Computed values

Calculations on BaCePb in P4/nmm with DFT (r2SCAN) yield a volume of 40.0 Å^3/atom.
Calculations on ScMg2TiCu4 in P4/mmm with DFT (r2SCAN) yield a colour parameter L* of 75, a colour parameter a* of 1, a yellowness (b*) of 5 and a C* of 5.
With r2SCAN+rVV10, we obtain for AsGaSnSr2 in P21/m an optical dielectric constant (real part, 633 nm) of 7.2 and an imaginary part of the dielectric function at 633 nm of 9.9.
Calculations on Al4BaO7 in Pnma with DFT (r2SCAN) yield a n(Ba 5p) per atom summed over filled states of 5.9, a barycentre of the filled part of the Ba 5p band referenced to the valence band edge Ev of -10.54 eV, a n(Al 3p) per atom summed over filled states of 0.7, a barycentre of the filled part of the Al 3p band referenced to the valence band edge Ev of -3.03 eV, a n(O 2p) per atom summed over filled states of 5.3 and a barycentre of the filled part of the O 2p band referenced to the valence band edge Ev of -1.99 eV.